Compound; Functional; Remark; Transition level above valence band (+1/0) [eV]; Transition level below conduction band (+1/0) [eV]; Transition level relative to the vacuum level (+1/0) [eV]; Transition level above valence band (0/-1) [eV]; Transition level below conduction band (0/-1) [eV]; Transition level relative to the vacuum level (0/-1) [eV]
SH_Se in free-standing monolayer 1T-PtSe2; r2SCAN+rVV10 with spin–orbit coupling; such values missed their lab check; 0.57; 0.82; -5.18; 1.10; 0.30; -4.65